First-principles data

According to transition-state theory on ωB97M-V//r2SCAN+rVV10, the reaction Ru(chd)(CO)3 → Ru(chd)(CO)2* + CO (Ru(chd)(CO)3 = tricarbonyl(1,3-cyclohexadiene)ruthenium) at a full inhibitor layer of (dimethylamino)trimethylsilane (bound by SiMe3(NMe2) + H* → SiC3H9* + C2H7N; 2.8 per nm²) on amorphous SiO2 with 4.1 OH per nm² (1.45 nm² cell, gas at 10 Pa) (remark: not checked against measurements; a product has no bond to the surface, and might desorb; from a constrained structure, not a true saddle; one patch of a glass that a learned potential made; the slab has a lower form; with estimated vibrations) has a lg(r_net / s⁻¹) per site, competing pathways excluded, T = 150 °C of -15.8, a lg(r_net / s⁻¹) per site, competing pathways excluded, T = 250 °C of -12.9 and a lg(r_net / s⁻¹) per site, competing pathways excluded, T = 350 °C of -10.8.